First-principles data

a-Al₂O₃ with a surface OH coverage of 7.2 per nm², reaction [C5H7O2]* + Mo(NMe2)4 → NMe2* + [C5H7O2]Mo(NMe2)3* (Mo(NMe2)4 = tetrakis(dimethylamido)molybdenum) at a full inhibitor layer of acetylacetone (enol) (bound by Hacac + OH* → C5H7O2* + H2O; 3.6 per nm²), 1.11 nm² supercell, gas pressure 10 Pa
functional: transition-state theory on HSE06-D3(BJ)//r2SCAN+rVV10
remark: not checked against measurements; from a constrained structure, not a true saddle; one patch of a glass that a learned potential made; the slab has a lower form; the top may be a constrained point on the way into the layer; with estimated vibrations
decadic logarithm of the rate coefficient in s⁻¹ for reaction out of the adsorbed state at 250 °C: -18.2

bare (110) face of molybdenum, MoCl5 adsorbed on a full inhibitor layer of phenylphosphonic acid (bound by PhPO3H2 → PC6H6O3* + ½ H2; 2.0 per nm²), less one molecule per cell,, 1.54 nm² supercell, gas pressure 10 Pa
functional: transition-state theory on r2SCAN+rVV10
remark: not checked against measurements; with estimated vibrations
log₁₀ of the equilibrium fractional surface coverage of the undissociated molecule at 400 °C, reactions excluded: 0.0

a-HfO₂ with a surface OH coverage of 6.7 per nm², MoOCl4 adsorbed, 1.19 nm² supercell, gas pressure 10 Pa
functional: transition-state theory on optB88-vdW//r2SCAN+rVV10
remark: not checked against measurements; includes a rearrangement of the surface; one patch of a glass that a learned potential made
log₁₀ of the equilibrium fractional surface coverage of the undissociated molecule at 250 °C, reactions excluded: 0.0

bare (110) face of tungsten, bis(acetylacetonato)dioxomolybdenum adsorbed on a full inhibitor layer of (dimethylamino)trimethylsilane (bound by SiMe3(NMe2) → SiC5H14N* + ½ H2; 2.0 per nm²), 1.48 nm² supercell, gas pressure 10 Pa
functional: transition-state theory on rev-vdW-DF2//r2SCAN+rVV10
remark: not checked against measurements; the inhibitors move aside, over an unknown barrier; with estimated vibrations
log₁₀ of the equilibrium fractional surface coverage of the undissociated molecule at 250 °C, reactions excluded: 0.0

hydroxylated wurtzite ZnO(0001), with 5.6 bridging OH per nm², reaction Ru(tmm)(CO)3 → Ru(tmm)(CO)2* + CO (Ru(tmm)(CO)3 = tricarbonyl(trimethylenemethane)ruthenium) at a full inhibitor layer of (dimethylamino)trimethylsilane (bound by SiMe3(NMe2) + H* → SiC3H9* + C2H7N; 2.8 per nm²), less one molecule per cell,, 1.44 nm² cell, gas at 10 Pa
functional: transition-state theory on r2SCAN+rVV10
remark: not checked against measurements; from a constrained structure, not a true saddle; the polar slab has an unscreened field; with estimated vibrations
log10 of the site-normalised net rate (s⁻¹) at 150 °C, parallel reactions not considered: -12.1
log10 of the site-normalised net rate (s⁻¹) at 250 °C, parallel reactions not considered: -10.0
log10 of the site-normalised net rate (s⁻¹) at 350 °C, parallel reactions not considered: -8.6

bare (111) face of platinum, reaction Ru(dmpd)2 → C14H21Ru* + H* (by C-H scission; Ru(dmpd)2 = bis(2,4-dimethylpentadienyl)ruthenium), 1.07 nm² supercell, gas pressure 10 Pa
functional: transition-state theory on r2SCAN+rVV10
remark: this method missed its lab check on sticking probabilities; a higher saddle may lie on the way; its electronic state is in doubt
log10 of the reverse rate constant in s⁻¹ at 250 °C: 6.4
log10 of the reactive sticking coefficient at 250 °C: 0.0

dehydrated surface of amorphous SiO₂ bearing strained, exposed Si centers and 1.4 free OH groups per square nanometer, reaction O-H* + Ru(tmm)(CO)3 → O-Ru(CO)3(tmm·H)* (Ru(tmm)(CO)3 = tricarbonyl(trimethylenemethane)ruthenium) at a full inhibitor layer of (dimethylamino)trimethylsilane (bound by SiMe3(NMe2) → SiC3H9* + C2H6N*; 0.7 per nm²), 1.45 nm² supercell, gas pressure 10 Pa
functional: transition-state theory on r2SCAN+rVV10
remark: not checked against measurements; one patch of a glass that a learned potential made; the slab has a lower form; with estimated vibrations
Arrhenius activation energy of the reaction from the adsorbed state at 250 °C: 1.14 eV
log10 of the attempt frequency for reaction from the adsorbed state in s⁻¹ at 250 °C: 12.7
decadic logarithm of the rate coefficient in s⁻¹ for reaction out of the adsorbed state at 250 °C: 1.7
log10 of the reverse rate constant in s⁻¹ at 250 °C: 1.7
log10 of the site-normalized forward reaction rate in s⁻¹ at 250 °C, treating the reaction as irreversible: -5.6

non-crystalline Si₃N₄ with 4.3 surface NH₂ and 4.3 surface NH per square nanometer, reaction [C8H17O3P]H* + HfCl4 → [C8H17O3P]HfCl3* + HCl at a full inhibitor layer of octylphosphonic acid (bound by OctPO3H2 + NH2* → PC8H18O3* + NH3; 4.3 per nm²), 1.16 nm² supercell, gas pressure 10 Pa
functional: transition-state theory on optB88-vdW//r2SCAN+rVV10
remark: not checked against measurements; a chelated product may be lower; from a constrained structure, not a true saddle; its edge-sharing tetrahedra may be unusually reactive; one patch of a glass that a learned potential made; the slab has a lower form; the top may be a constrained point on the way into the layer; with estimated vibrations
log10 of the site-normalised net rate (s⁻¹) at 150 °C, parallel reactions not considered: -15.8
log10 of the site-normalised net rate (s⁻¹) at 250 °C, parallel reactions not considered: -13.1
log10 of the site-normalised net rate (s⁻¹) at 350 °C, parallel reactions not considered: -11.2

amorphous Ta₂O₅ with an OH density of 4.7 nm⁻² and an adsorbed O-Ru(cymene)(chd·H)* left by O-H* + Ru(cymene)(chd), reaction Ru(cymene)(chd·H)* + H2 → RuH(cymene)* + chd·H2, 1.27 nm² supercell
functional: optB88-vdW//r2SCAN+rVV10
remark: not checked against measurements; one patch of a glass that a learned potential made; other bonds change too; the slab has a lower form
reaction energy to the adsorbed products, relative to the separated reactants: 0.35 eV
net reaction energy with reactants and products at infinite separation: 0.61 eV
E_des of the gaseous product: 0.26 eV

bare TiN(100) surface, reaction [C5H7O2]* + RuCpEt(CO)2 → [C5H7O2]Ru(C5H5)Et(CO)* + CO (RuCpEt(CO)2 = dicarbonyl(cyclopentadienyl)(ethyl)ruthenium) at a full inhibitor layer of acetylacetone (enol) (bound by Hacac → C5H7O2* + ½ H2; 3.4 per nm²), less one molecule per cell,, 1.78 nm² supercell, gas pressure 10 Pa
functional: transition-state theory on rev-vdW-DF2//r2SCAN+rVV10
remark: not checked against measurements; from a constrained structure, not a true saddle; its electronic state is in doubt; other bonds change too; the final products' energy is unknown; with estimated vibrations
log10 of the site-normalised net rate (s⁻¹) at 150 °C, parallel reactions not considered: -37.4
log10 of the site-normalised net rate (s⁻¹) at 250 °C, parallel reactions not considered: -30.6
log10 of the site-normalised net rate (s⁻¹) at 350 °C, parallel reactions not considered: -26.0

bare (0001) face of ruthenium, reaction HfCl4 → HfCl3* + Cl* at a full inhibitor layer of octylphosphonic acid (bound by OctPO3H2 → PC8H18O3* + ½ H2; 5.7 per nm²), 1.57 nm² supercell, gas pressure 10 Pa
functional: transition-state theory on optB88-vdW//r2SCAN+rVV10
remark: not checked against measurements; from a constrained structure, not a true saddle; includes a rearrangement of the surface; with estimated vibrations
Arrhenius activation energy of the reaction from the adsorbed state at 250 °C: 3.89 eV
decadic logarithm of the rate coefficient in s⁻¹ for reaction out of the adsorbed state at 250 °C: -25.5
log10 of the reactive sticking coefficient at 250 °C: -38.1

bare NiSi(010), in the setting Pnma, whose b is the shortest axis, reaction Hf(NEtMe)4 → Hf(NEtMe)3* + NEtMe* (with further changes of bonds; Hf(NEtMe)4 = tetrakis(ethylmethylamido)hafnium), 2.26 nm² cell
functional: rev-vdW-DF2//r2SCAN+rVV10
remark: r2SCAN+rVV10 missed its lab check on barriers; other bonds change too; the saddle may be that of another motion; the slab has a lower form
E_a from the adsorbed state: 1.22 eV
saddle-point energy relative to the isolated reactants: -1.32 eV

wurtzite CoO(0001) with 5.7 bridging OH per nm² (a model of native cobalt oxide), reaction O-H* + Ru(tmm)(CO)3 → O-Ru(CO)3(tmm·H)* (Ru(tmm)(CO)3 = tricarbonyl(trimethylenemethane)ruthenium) at a full inhibitor layer of ethanol (bound by EtOH + OH* → C2H5O* + H2O; 5.7 per nm²), less one molecule per cell,, 1.40 nm² supercell
functional: r2SCAN+rVV10
remark: not checked against measurements; a product has no bond to the surface, and might desorb; a surface atom is drawn up, over an unknown barrier; other bonds change too
reaction energy to the adsorbed products, relative to the separated reactants: 1.17 eV

bare Co(0001), dimethylbis(methylcyclopentadienyl)hafnium adsorbed, 1.47 nm² cell
functional: r2SCAN+rVV10
shortest adsorbate–surface Hf–Co distance (Hf of the adsorbate, Co of the surface): 2.75 Å
shortest adsorbate–surface C–Co distance (C of the adsorbate, Co of the surface): 2.07 Å
maximum Hf-C bond elongation upon adsorption: 19 %
Q_Bader(adsorbate): -0.12 e

amorphous MoO3 with 4.1 OH per nm² (a model of molybdenum's native oxide), carrying the product of Ru(dmbd)(CO)3 → Ru(dmbd)(CO)2* + CO, reaction Ru(dmbd)(CO)2* + H2 → RuH(dmbd)(CO)2* + H* (with that H on an atom that held the fragment), 1.46 nm² supercell, gas pressure 10 Pa
functional: transition-state theory on HSE06-D3(BJ)//r2SCAN+rVV10
remark: not checked against measurements; a structure isn't fully relaxed; from a constrained structure, not a true saddle; its electronic state is in doubt; one patch of a glass that a learned potential made; the adsorbed and transition states count from slightly different forms of the surface; the precursor's own reaction is doubtful; the product can fall back, so it assumes a further step that takes 1 s; the reference surface relaxed to a lower form; with estimated vibrations
log10 of the site-normalised net rate (s⁻¹) at 150 °C, parallel reactions not considered: -4.6
log10 of the site-normalised net rate (s⁻¹) at 250 °C, parallel reactions not considered: -3.2
log10 of the site-normalised net rate (s⁻¹) at 350 °C, parallel reactions not considered: -3.6
log10 of the site-normalised net rate (s⁻¹) at 450 °C, parallel reactions not considered: -4.6

bare (111) face of copper, reaction HfI4 → HfI3* + I* at a full inhibitor layer of butylphosphonic acid (bound by BuPO3H2 → PC4H10O3* + ½ H2; 5.4 per nm²), 1.48 nm² supercell, gas pressure 10 Pa
functional: transition-state theory on rev-vdW-DF2//r2SCAN+rVV10
remark: not checked against measurements; a higher saddle may lie on the way; a product has no bond to the surface, and might desorb; a surface atom is drawn up, over an unknown barrier; an inhibitor lifts off the surface, over an unknown barrier; an unconfirmed saddle; includes a rearrangement of the surface; the inhibitors move aside, over an unknown barrier; the product can fall back, so it assumes a further step that takes 1 s; with estimated vibrations
log10 of the site-normalised net rate (s⁻¹) at 150 °C, parallel reactions not considered: -8.2
log10 of the site-normalised net rate (s⁻¹) at 250 °C, parallel reactions not considered: -9.2
log10 of the site-normalised net rate (s⁻¹) at 350 °C, parallel reactions not considered: -9.8